Simulation summary

Formula & Case & Method & E(+/0) - E_VBM [eV] & dε(+1/0)/dP, referenced to the VBM [meV/GPa] & Linear pressure coefficient of E_CBM − ε(+1/0) [meV/GPa] \\
\hline
diamond (carbon) & substitutional boron adjacent to substitutional tin, lowest-energy structure taken separately for each charge & r2SCAN & 0.78 & 5 & 1 \\